Calculated properties

β-Ga2O3 (space group C2/m), Co on Ga's site, charge -1, spin 3/2, on the Ga site with 6 O at a mean 2.00 Å, about Cs symmetry, nucleus: Ga with 6 O at 1.89 to 2.12 Å, 3.02 Å from the atom with the most spin, mean of 2 alike by HSE => ⁶⁹Ga quadrupole coupling constant -7.72 MHz, EFG asymmetry (V_xx − V_yy)/V_zz 0.25, Voronoi atomic spin population ρ 0.000 electrons, N_s↑ − N_s↓ in the atom's PAW sphere -0.001 electrons